Computed values

compound	symmetry	case	theory	result
Al₄NPAs₂	I4̄2m	-	r²SCAN0	atomic volume 18.1 Å³/atom
Ir2CoAl	P3m1	(11-20) surface, 5.4 Å film	PBEsol	γ_surf 2.69 J/m²